Calculated properties

PBEsol predicts that ZrFe2Al [Immm] has a K0 of 178 GPa.
MACE-MPA-0+D3(BJ) (machine-learned potential) predicts that Zn5HgTe6 [P31m] has a K0 of 51 GPa.
PET-MAD-S 1.6 (machine-learned potential) predicts that Nb4Mo8Ir3Rh [Cm] has a K0 of 196 GPa.
PET-OMat-S (machine-learned potential) gives HfVW2O10 [Cm] a K0 of 171 GPa.
r2SCAN gives Cr5WOs2S8 [P1] a K0 of 147 GPa.
MACE-MPA-0 (machine-learned potential) predicts that Ti3Ru2Sn3 [P-62m] has a K0 of 126 GPa.
HSE06 predicts that RuIrO4 [I4_1md] has a K0 of 311 GPa.
PET-OMAD-S (machine-learned potential) predicts that ZrAuIn [P6_3mc] has a K0 of 102 GPa.
PET-OMAD-S (machine-learned potential) gives Ti4SiC2S [P-6m2] a K0 of 172 GPa.
PET-MAD-S 1.6 (machine-learned potential) predicts that Ag5AuSn4Sb4 [P-1] has a K0 of 60 GPa.
MACE-MPA-0 (machine-learned potential) gives NbNiSi2 [P4/nmm] a K0 of 175 GPa.
SevenNet-l3i5 (machine-learned potential) gives In5AlAs3Sb3 [Amm2] a K0 of 40 GPa.
MACE-MPA-0 (machine-learned potential) gives WPt2Si3 [Pmc21] a K0 of 222 GPa.
PET-MAD-S 1.6 (machine-learned potential) predicts that TiMo2 [P-3m1] has a K0 of 178 GPa.
PET-OMat-S (machine-learned potential) gives PdFeTe2 [P-3m1] a K0 of 112 GPa.
HSE06 predicts that CuCdHgAlS4 [I-4] (remark: doubtful: the differences between the cells may be largely numerical noise or rounding) has a K0 of 54 GPa.